DFT results

Task: estimate the GGA-PBEsol result for Ti$_3$Pb$_2$O$_8$ (space group No. 12).
Answer: m$_h$* (harmonic average over directions) 0.618 m₀, G$_{VRH}$ 40.48 GPa, Young's modulus (Voigt–Reuss–Hill average) 106.3 GPa, VRH Poisson's ratio 0.313 and longitudinal acoustic velocity (polycrystalline average) 4.791 km s⁻¹

Task: estimate the r2SCAN+D3(BJ) result for SbPSSe$_2$ (space group No. 8).
Answer: m$_h$* (harmonic average over directions) 0.440 m₀ and highest Γ-point phonon frequency of the simulation cell 402.1 cm-1

Task: estimate the GGA-PBEsol result for Hg$_2$MgS$_3$ (space group No. 36).
Answer: m$_h$* (harmonic average over directions) 0.300 m₀, G$_{VRH}$ 16.13 GPa, Young's modulus (Voigt–Reuss–Hill average) 44.33 GPa, VRH Poisson's ratio 0.374 and longitudinal acoustic velocity (polycrystalline average) 3.676 km s⁻¹

Q: What does mBJ give for BiScO$_4$ (space group No. 65)?
A: The m$_h$* (harmonic average over directions) is 2.084 m₀.

Task: estimate the r2SCAN+D3(BJ) result for Cd$_3$SrS$_4$ (space group No. 123).
Answer: m$_h$* (harmonic average over directions) 0.670 m₀

Q: What does mTASK give for GeSn$_2$S$_5$Se (space group No. 156)?
A: The m$_h$* (harmonic average over directions) is 0.735 m₀.

Q: What does r²SCAN give for KAuH3 (space group I4/mmm)?
A: The m$_h$* (harmonic average over directions) is 0.278 m₀.

Task: estimate the GGA-PBEsol result for Zn$_2$KBO$_3$Br$_2$ (space group No. 155).
Answer: m$_h$* (harmonic average over directions) 2.084 m₀, G$_{VRH}$ 13.50 GPa, Young's modulus (Voigt–Reuss–Hill average) 35.65 GPa, stiffness matrix element C11 88.54 GPa, stiffness matrix element C12 36.12 GPa and stiffness matrix element C13 18.88 GPa

Q: What does r2SCAN+rVV10 give for Pb$_2$CoI$_6$ (space group No. 12)?
A: The m$_h$* (harmonic average over directions) is 0.624 m₀ and the highest spin moment of any atom is 2.561 Bohr magnetons.

Task: estimate the GGA-PBEsol result for MgGeTeO$_6$ (space group No. 149) (remark: doubtful).
Answer: m$_h$* (harmonic average over directions) 2.949 m₀

Q: What does LDA give for Te$_4$As$_3$PI$_4$ (space group No. 156)?
A: The m$_h$* (harmonic average over directions) is 0.378 m₀, the highest Γ-point phonon frequency of the simulation cell is 262.1 cm-1 and the ΔE$_{mix}$ vs. P3m1 TeAsI and P3m1 TePI is 1.659 meV atom⁻¹.

Q: What does rVV10 give for HfLi$_2$I$_6$ (space group No. 148)?
A: The m$_h$* (harmonic average over directions) is 0.542 m₀, the G$_{VRH}$ is 9.81 GPa, the Young's modulus (Voigt–Reuss–Hill average) is 24.75 GPa, the stiffness matrix element C11 is 36.95 GPa and the stiffness matrix element C12 is 11.95 GPa.